DFT results

We ran PET-OMat-S+D3(BJ) (machine-learned potential) on a neutral Se vacancy (site 1 of 3) in a sheet of InGa5Te3Se3 (36-atom cell, from the pure elements) and found that its E_form is 2.5 eV.
We ran HSE06 hybrid DFT on neutral antisite S on the Te sublattice (STe) in orthorhombic MgCdSTe [Pmm2, no. 25] (32-atom supercell, elemental reference states) and found that its E_form is -0.7 eV.
We ran PET-OMAD-S (machine-learned potential) on a neutral La vacancy (VLa) (site 1 of 2) in tetragonal La8Si5As [I-4, no. 82] (28-atom supercell, elemental reference states) and found that its E_form is 2.3 eV.
We ran vdW-DF-C09 on a neutral In vacancy (VIn) (site 2 of 2) in monoclinic In3GaSb4 [C2, no. 5] (24-atom supercell, elemental reference states) (remark: doubtful: it includes the strain energy of another functional's geometry) and found that its E_form is 1.0 eV.
When a neutral Hf self-interstitial (Hf_i) in triclinic HfNb5C4 [P-1, no. 2] (30-atom supercell, elemental reference states) is calculated with HSE06 hybrid DFT (remark: doubtful: it includes the strain energy of another functional's geometry), the E_form is 4.9 eV.
We ran rMS-RPBEl on a neutral H interstitial in La2AsTe [R-3m] (28-atom cell, from the pure elements) (remark: doubtful: it includes the strain energy of another functional's geometry) and found that its E_form is 0.0 eV.
We ran SG4 on a neutral Sn vacancy (VSn) (site 2 of 5) in monoclinic Sn5Ge9 [Cm, no. 8] (supercell of 42 atoms, under germanium-rich conditions) (remark: doubtful: it includes the strain energy of another functional's geometry) and found that its E_form is 2.3 eV.
We ran rVV10 on a neutral Se vacancy (site 1 of 3) in Pb6Se5Te [C2/m] (36-atom cell, from the pure elements) (remark: doubtful: it includes the strain energy of another functional's geometry) and found that its E_form is 2.2 eV.
When a neutral O interstitial (O_i) in cubic LiLuNiSn [F-43m, no. 216] (32-atom supercell, elemental reference states) is calculated with HSE06 hybrid DFT (remark: doubtful: it includes the strain energy of another functional's geometry), the E_form is -1.9 eV.
We ran HSE06+D3(BJ) on a neutral Nb vacancy (VNb) (site 1 of 2) in orthorhombic TaNb2WSe8 [Pmm2, no. 25] (48-atom supercell, elemental reference states) (remark: doubtful: it includes the strain energy of another functional's geometry) and found that its E_form is 5.0 eV.
When a neutral O vacancy (VO) in rhombohedral OsTlO3 [R-3, no. 148] (40-atom supercell, elemental reference states) is calculated with r2SCAN meta-GGA (remark: doubtful), the E_form is 2.3 eV.
When a neutral B interstitial (B_i) in tetragonal NbPt3 [I4/mmm, no. 139] (supercell of 36 atoms, under platinum-rich conditions) is calculated with BEEF-vdW (remark: doubtful: it includes the strain energy of another functional's geometry), the E_form is 1.6 eV.
When a neutral Zn vacancy (VZn) (site 1 of 2) in hexagonal CaZnGe [P-6m2, no. 187] (36-atom supercell, elemental reference states) is calculated with GGA-PBEsol, the E_form is 1.2 eV.
We ran r2SCAN meta-GGA on a neutral S vacancy (next to 1 Cd and 3 Zn) in CdZn2S2Te [P3m1] (24-atom cell, from the pure elements) and found that its E_form is 3.4 eV.
When a neutral Ru vacancy (VRu) (14-fold site) in orthorhombic Ru3CuAl4 [Pmmm, no. 47] (32-atom supercell, elemental reference states) is calculated with r2SCAN meta-GGA, the E_form is 2.0 eV.
When neutral antisite Co on the Ni sublattice (CoNi) in monoclinic Co5Ni2Al7 [C2/m, no. 12] (28-atom supercell, elemental reference states) is calculated with r2SCAN meta-GGA, the E_form is 0.4 eV.
We ran GGA-PBEsol on neutral antisite Cd on the Sn sublattice (CdSn) in rhombohedral Cd3Sn3WO12 [R3, no. 146] (38-atom supercell, elemental reference states) (remark: doubtful) and found that its E_form is 4.5 eV.
When a neutral Hf vacancy (VHf) in monoclinic HfBr2I2 [P2/c, no. 13] (30-atom supercell, elemental reference states) is calculated with r2SCAN+rVV10 (remark: doubtful: it includes the strain energy of another functional's geometry), the E_form is 8.2 eV.
We ran rev-vdW-DF2 on neutral antisite Te on the Sn sublattice (TeSn) in trigonal ZrSnS2Te2 [P-3m1, no. 164] (24-atom supercell, elemental reference states) and found that its E_form is 0.4 eV.
We ran optB88-vdW on a neutral B vacancy in LaRh2PtB [P4/mmm] (30-atom cell, from the pure elements) (remark: doubtful: it includes the strain energy of another functional's geometry) and found that its E_form is 0.5 eV.
When a neutral Y self-interstitial (Y_i) in rhombohedral Y8SiSe3S4 [R-3m, no. 166] (32-atom supercell, elemental reference states) is calculated with vdW-DF3-opt1 (remark: doubtful: it includes the strain energy of another functional's geometry), the E_form is 4.9 eV.
We ran GGA-PBEsol on neutral antisite Pd on the Mg sublattice (PdMg) in tetragonal MgPd4Zn3 [P4/mmm, no. 123] (32-atom supercell, elemental reference states) and found that its E_form is 1.0 eV.
When a neutral Sn vacancy (site 3 of 3) in Sn5HgSe6 [C2/m] (36-atom cell, from the pure elements) is calculated with r2SCAN+SOC (remark: doubtful: it includes the strain energy of another functional's geometry), the E_form is 0.2 eV.
We ran SOGGA on a neutral Sc-on-Mo antisite in Sc2MoO6 [P42/mnm] (36-atom cell, from the pure elements) (remark: doubtful: it includes the strain energy of another functional's geometry) and found that its E_form is 2.9 eV.
When a neutral Ta vacancy (VTa) in tetragonal Ta2Mn [I4/mmm, no. 139] (supercell of 27 atoms, under tantalum-rich conditions) is calculated with GGA-PBEsol, the E_form is 4.2 eV.
We ran r2SCAN+rVV10 on a neutral Na vacancy (VNa) in cubic NaCaCoH6 [F-43m, no. 216] (36-atom supercell, elemental reference states) (remark: doubtful: it includes the strain energy of another functional's geometry) and found that its E_form is 3.8 eV.
When a neutral Ga self-interstitial (Ga_i) in monoclinic In4Ga2AlAs7 [Cm, no. 8] (42-atom supercell, elemental reference states) is calculated with HSE06 hybrid DFT (remark: doubtful: it includes the strain energy of another functional's geometry), the E_form is 2.7 eV.
When a neutral Ba vacancy (VBa) in cubic BaAuGa [P2_13, no. 198] (24-atom supercell, elemental reference states) is calculated with r2SCAN meta-GGA (remark: doubtful: it includes the strain energy of another functional's geometry), the E_form is 2.7 eV.
We ran HSE06 hybrid DFT on a neutral O vacancy (VO) (3-fold site) in rhombohedral TbC3O6H3 [R3m, no. 160] (26-atom supercell, elemental reference states) (remark: doubtful: it includes the strain energy of another functional's geometry) and found that its E_form is 5.3 eV.
We ran vdW-DF2 on a neutral Se vacancy in Cd4SSeTe2 [P-4m2] (32-atom cell, from the pure elements) (remark: doubtful: it includes the strain energy of another functional's geometry) and found that its E_form is 1.7 eV.
When a neutral N vacancy (VN) in monoclinic LaNi2GeN [C2/c, no. 15] (30-atom supercell, elemental reference states) is calculated with r2SCAN meta-GGA, the E_form is 1.4 eV.
When a neutral Sb-on-P antisite (site 3 of 3) in Al2B2P3Sb [R3m] (32-atom cell, from the pure elements) is calculated with MACE-MPA-0 (machine-learned potential), the E_form is 0.4 eV.